First-principles data

HSE06 hybrid DFT predicts that Al2Ga3Zr3 (Pmmm, orthorhombic) (+1.5% biaxial strain in the (100) plane, other dimensions held) has a density of states N(E) averaged over approximately EF ± 0.2 eV of 0.396 states/eV per atom, an elastic strain energy of 5.665 meV/atom and an average in-plane normal stress (+ tensile, − compressive) of 3.146 GPa. DFT (PBEsol) predicts that Ti2NiFeO6 (R3, rhombohedral) has a density of states N(E) averaged over approximately EF ± 0.2 eV of 0.668 states/eV per atom, a spin polarization ratio near the Fermi energy of -100 % and a highest spin moment of any atom of 3.650 μ_B. r²SCAN+rVV10 gives TaPtF6 (C2/m, monoclinic) a density of states N(E) averaged over approximately EF ± 0.2 eV of 0.489 states/eV per atom. DFT (PBEsol) predicts that TiSTe (P2/m, monoclinic) has a density of states N(E) averaged over approximately EF ± 0.2 eV of 0.357 states/eV per atom. DFT (PBEsol) predicts that Al5N3As2 (R3m, rhombohedral) has a density of states N(E) averaged over approximately EF ± 0.2 eV of 0.260 states/eV per atom. DFT (PBEsol) gives Ir2V3Zr3 (Pmm2, orthorhombic) a density of states N(E) averaged over approximately EF ± 0.2 eV of 0.950 states/eV per atom. OFR2 gives Au2Sr (P6/mmm, hexagonal) a density of states N(E) averaged over approximately EF ± 0.2 eV of 0.308 states/eV per atom and an average Fermi velocity of 8.106 10⁵ m/s. r2SCAN meta-GGA gives Mg2Ni3Si (R-3m) a density of states N(E) averaged over approximately EF ± 0.2 eV of 0.375 states/eV per atom. r2SCAN meta-GGA predicts that Ag3Cl5 (C2/m, monoclinic) (+1% uniaxial strain along [010]) has a density of states N(E) averaged over approximately EF ± 0.2 eV of 0.299 states/eV per atom, an elastic strain energy of 0.039 meV/atom and a σ (uniaxial, tension positive) of 0.256 GPa. SCAN+rVV10 predicts that CoCrF6 (R-3, rhombohedral) (remark: doubtful: the run may have ended in a false, metastable or unconverged electronic or spin state) has a density of states N(E) averaged over approximately EF ± 0.2 eV of 0.644 states/eV per atom and a spin polarization ratio near the Fermi energy of -100 %. r2SCAN meta-GGA gives Ti2Te3 (R-3, rhombohedral) (+3% biaxial strain in the (10-10) plane) a density of states N(E) averaged over approximately EF ± 0.2 eV of 0.748 states/eV per atom, an elastic strain energy of 14.82 meV/atom and an average in-plane normal stress (+ tensile, − compressive) of 2.944 GPa. HSE06 hybrid DFT predicts that Sn2MoS2Se4 (P3m1, trigonal) (at 3 GPa) has a density of states N(E) averaged over approximately EF ± 0.2 eV of 0.082 states/eV per atom. vdW-DF gives Cu7Hg3 (C2/m, monoclinic) a density of states N(E) averaged over approximately EF ± 0.2 eV of 0.269 states/eV per atom. r²SCAN+rVV10+SOC predicts that CuAgBaSb2 (P4/nmm, tetragonal) has a density of states N(E) averaged over approximately EF ± 0.2 eV of 0.356 states/eV per atom. r2SCAN meta-GGA predicts that V2Ti2C3 (C2/m, monoclinic) (-0.75% biaxial strain in the (001) plane) has a density of states N(E) averaged over approximately EF ± 0.2 eV of 0.390 states/eV per atom, an elastic strain energy of 1.935 meV/atom and an average in-plane normal stress (+ tensile, − compressive) of -3.669 GPa. r2SCAN meta-GGA gives Cu2Ru (P-3m1, trigonal) a density of states N(E) averaged over approximately EF ± 0.2 eV of 0.794 states/eV per atom and an average Fermi velocity of 4.519 10⁵ m/s.